* indium aluminum nitride (InAl<sub>7</sub>N<sub>8</sub>) (space group Cm), platinum on the indium site, alloy with an ordered atomic arrangement: DD-RSH-CAM Pt–N nearest-neighbour bond length for charge 0 2.07 Å, Δr(Pt) from the lattice site, q = 0 0.04 Å, Pt–N nearest-neighbour bond length for charge -1 2.10 Å, Δr(Pt) from the lattice site, q = -1 0.26 Å, Pt–N nearest-neighbour bond length for charge -2 2.06 Å, Δr(Pt) from the lattice site, q = -2 0.48 Å